DFT results

At the r2SCAN meta-GGA level, a dilute Mn solute in tetragonal SrNi2P2 [I4/mmm, tetragonal] (remark: it replaces Ni; with a chemical potential of -0.71 eV for the replaced atom) shows an enthalpy of solution from the pure element of -0.73 eV.
At the r2SCAN meta-GGA level, a dilute Fe solute in hexagonal Zr3GaC2 [P6_3/mmc, hexagonal] (remark: it replaces Ga; with a chemical potential of -0.84 eV for the replaced atom) shows an enthalpy of solution from the pure element of 1.56 eV.